First-principles data

- amorphous HfO2 with 6.7 OH per 100 Å² of surface, H2O adsorbed on a full inhibitor layer of CF3COOH (bound by CF3COOH + OH* → C2O2F3* + H2O; 4.2 per nm²), 1.19 nm² surface unit cell, gas-phase pressure of 10 Pa: transition-state theory on HSE06-D3(BJ)//r²SCAN+rVV10 (remark: r2SCAN+rVV10 missed its lab check on layers' densities and losses; one patch of a glass that a learned potential made) log10 θ_mol,eq (fractional, non-reactive) at 250 °C -2.0
- pristine Mo(110), MoO2Cl2 adsorbed on a full inhibitor layer of 1,3-diisopropylimidazol-2-ylidene (bound by IiPr → C9H15N2* + ½ H2; 2.0 per nm²), lateral cell area: 1.54 nm²: r²SCAN+rVV10 (remark: the adsorbed precursor is ionized, so this holds only at about one per cell; the reference layer relaxed to a lower form) closest Mo···H contact, Mo of the molecule to H of an inhibitor 2.83 angstrom, height of the precursor Mo atom above the topmost heavy atom of the undisturbed layer 0.6 angstrom, Bader charge of the adsorbate -0.80 e
- pristine Ru(0001), reaction Hf(NMe2)4 → Hf(NMe2)3* + NMe2* (Hf(NMe2)4 = tetrakis(dimethylamido)hafnium) at a full inhibitor layer of 1-octanethiol (bound by OctSH → C8H17S* + ½ H2; 5.7 per nm²), less one molecule per cell,, lateral cell area: 1.57 nm²: optB88-vdW//r²SCAN+rVV10 (remark: not checked against measurements; from a constrained structure, not a true saddle; the inhibitors move aside, over an unknown barrier; the reference layer relaxed to a lower form) ETS relative to the separated reactants 4.88 eV, surface reaction barrier starting from the adsorbed state 5.72 eV, ETS(inhibited) − ETS(uninhibited), each at its best site 7.44 eV
- pristine Cu(111), reaction [C3H3N2]* + Ru(tmm)(CO)3 → [C3H3N2]Ru(tmm)(CO)2* + CO (Ru(tmm)(CO)3 = tricarbonyl(trimethylenemethane)ruthenium) at a full inhibitor layer of imidazole (bound by imidazole → C3H3N2* + ½ H2; 6.1 per nm²), less one molecule per cell,, 1.48 nm² surface unit cell, gas-phase pressure of 10 Pa: transition-state theory on rev-vdW-DF2//r²SCAN+rVV10 (remark: not checked against measurements; the separated products may be too high; with estimated vibrations) activation energy from the local Arrhenius slope for gaseous product desorption at 250 °C 0.83 eV, log10[k_des(product) (s⁻¹)] at 250 °C 6.5
- clean TiN (100) facet, Mo(CO)6 adsorbed on a full inhibitor layer of benzenethiol (bound by PhSH → C6H5S* + ½ H2; 2.8 per nm²), less one molecule per cell,, 1.78 nm² surface unit cell, gas-phase pressure of 10 Pa: transition-state theory on optB88-vdW//r²SCAN+rVV10 (remark: not checked against measurements; its electronic state is in doubt; with estimated vibrations) log10 θ_mol,eq (fractional, non-reactive) at 250 °C -4.3
- amorphous SiO2 with 4.1 OH per 100 Å² of surface, reaction [C8H17O3P]H* + MoCl5 → [C8H17O3P]MoCl4* + HCl at a full inhibitor layer of octylphosphonic acid (bound by OctPO3H2 + OH* → PC8H18O3* + H2O; 4.1 per nm²), lateral cell area: 1.45 nm²: r²SCAN+rVV10 (remark: not checked against measurements; one patch of a glass that a learned potential made; the slab has a lower form) ΔE, separated reactants → adsorbed products 0.90 eV, reaction energy between isolated reactants and isolated products -0.07 eV
- pristine Pt(111), reaction Ru(tmm)(CO)3 → Ru(tmm)(CO)2* + CO* (Ru(tmm)(CO)3 = tricarbonyl(trimethylenemethane)ruthenium) at a full inhibitor layer of aniline (bound by aniline → aniline*; 1.8 per nm²), 1.67 nm² surface unit cell, gas-phase pressure of 10 Pa: transition-state theory on r²SCAN+rVV10 (remark: not checked against measurements; from a constrained structure, not a true saddle; the inhibitors move aside, over an unknown barrier; the top may be a constrained point on the way into the layer; with estimated vibrations) kB T² d ln k/dT for the reaction from the adsorbed state at 250 °C 0.49 eV, decadic logarithm of the reverse reaction rate constant, k in s⁻¹, at 250 °C -8.4, log10 γ (γ = reaction probability per collision) at 250 °C -4.0
- bare W(110), reaction C2H6Si* → CH3* + CH3Si* at a full inhibitor layer of dichlorodimethylsilane (bound by SiMe2Cl2 → SiC2H6* + 2 Cl*; 2.0 per nm²), 1.48 nm² cell: transition-state theory on optB88-vdW//r²SCAN+rVV10 (remark: r2SCAN+rVV10 missed its lab check on layers' densities and losses; other bonds change too; with estimated vibrations) Arrhenius activation energy in the forward direction at 250 °C 0.36 eV, log10 of the forward rate coefficient in s⁻¹ at 250 °C 9.7, log10(r_fwd / s⁻¹) per site at 250 °C, reverse reaction neglected 9.7
- amorphous MoO3 with 4.1 OH per nm² (a model of molybdenum's native oxide), HfCl4 adsorbed on a full inhibitor layer of pyridine (bound by pyridine → C5H4N* + H*; 2.0 per nm²), 1.46 nm² cell: transition-state theory on rev-vdW-DF2//r²SCAN+rVV10 (remark: not checked against measurements; its electronic state is in doubt; one patch of a glass that a learned potential made; with estimated vibrations) Arrhenius parameter Ea of molecular desorption at 250 °C 1.82 eV, log10 of the first-order rate constant for molecular desorption in s⁻¹ at 150 °C -3.9, log10 of the first-order rate constant for molecular desorption in s⁻¹ at 250 °C 0.2, log10 of the first-order rate constant for molecular desorption in s⁻¹ at 350 °C 3.0
- silicon (100)-(2×1) surface in which every dimer carries one NH2 group and one hydrogen atom (NH2 always on the same side of the row), tetrakis(ethylmethylamido)hafnium adsorbed, lateral cell area: 1.18 nm²: transition-state theory on ωB97M-V//r²SCAN+rVV10 (remark: not checked against measurements; crowded by its periodic images) Arrhenius parameter Ea of molecular desorption at 250 °C 1.02 eV, log10 of the first-order rate constant for molecular desorption in s⁻¹ at 150 °C 9.0, log10 of the first-order rate constant for molecular desorption in s⁻¹ at 250 °C 11.4, log10 of the first-order rate constant for molecular desorption in s⁻¹ at 350 °C 12.9
- wurtzite CoO(0001) with 5.7 bridging OH per nm² (a model of cobalt's native oxide), reaction O-H* + Mo(cht)(CO)3 → O-Mo(CO)3(cht·H)* (Mo(cht)(CO)3 = tricarbonyl(cycloheptatriene)molybdenum), 1.40 nm² cell: rev-vdW-DF2//r²SCAN+rVV10 (remark: r2SCAN+rVV10 missed its lab check on barriers; this method nearly closes the oxide's gap) ETS relative to the separated reactants 0.16 eV
- bare W-terminated WC(0001), reaction RuCp2 → C10H9Ru* + H* (by C-H scission; RuCp2 = bis(cyclopentadienyl)ruthenium), lateral cell area: 0.88 nm²: optB88-vdW//r²SCAN+rVV10 (remark: not checked against measurements) ΔEr for forming the adsorbed products from the non-interacting reactants, with the surface annealed -2.94 eV
- hydroxylated wurtzite ZnO(0001), with 5.6 bridging OH per nm², reaction Ru(EtCp)2 → Ru(EtCp)* + EtCp* (Ru(EtCp)2 = bis(ethylcyclopentadienyl)ruthenium) at a full inhibitor layer of aniline (bound by aniline + OH* → C6H6N* + H2O; 4.9 per nm²), 1.44 nm² cell, gas at 10 Pa: transition-state theory on r²SCAN+rVV10 (remark: not checked against measurements; from a constrained structure, not a true saddle; the final products' energy is unknown; the polar slab has an unscreened field; with estimated vibrations) log10 of net reaction events per site per second at 150 °C, disregarding competing reactions -106.4, log10 of net reaction events per site per second at 250 °C, disregarding competing reactions -86.2, log10 of net reaction events per site per second at 350 °C, disregarding competing reactions -72.5
- pristine Rh(111), reaction Ru(EtCp)2 → Ru(EtCp)* + EtCp* (Ru(EtCp)2 = bis(ethylcyclopentadienyl)ruthenium) at a full inhibitor layer of butanethiol (bound by BuSH → C4H9S* + ½ H2; 7.0 per nm²), less one molecule per cell,, 0.99 nm² surface unit cell, gas-phase pressure of 10 Pa: transition-state theory on optB88-vdW//r²SCAN+rVV10 (remark: not checked against measurements; a surface atom is drawn up, over an unknown barrier; from a constrained structure, not a true saddle; its electronic state is in doubt; r2SCAN+rVV10's magnetism here may be an artefact; the final products' energy is unknown; the reference layer relaxed to a lower form; with estimated vibrations) log10 of net reaction events per site per second at 150 °C, disregarding competing reactions -54.4, log10 of net reaction events per site per second at 250 °C, disregarding competing reactions -44.2, log10 of net reaction events per site per second at 350 °C, disregarding competing reactions -37.3
- β-Si3N4(0001) surface with 6.0 Cl atoms and 6.0 NH groups per nm², tetrakis(dimethylamido)hafnium adsorbed, 1.50 nm² surface unit cell, gas-phase pressure of 10 Pa: transition-state theory on r²SCAN+rVV10 (remark: not checked against measurements) log10 θ_mol,eq (fractional, non-reactive) at 250 °C -10.2
- model native oxide of Cu: Cu2O(100), bridging OH coverage 5.6 per nm², reaction HfCl4 → HfCl3* + Cl* at a full inhibitor layer of bis(dimethylamino)dimethylsilane (bound by SiMe2(NMe2)2 + H* → SiC4H12N* + C2H7N; 1.4 per nm²), less one molecule per cell,, lateral cell area: 1.43 nm²: HSE06-D3(BJ)//r²SCAN+rVV10 (remark: not checked against measurements; in the adsorbed product the ligand only bridges to the surface) ΔE, separated reactants → adsorbed products -1.80 eV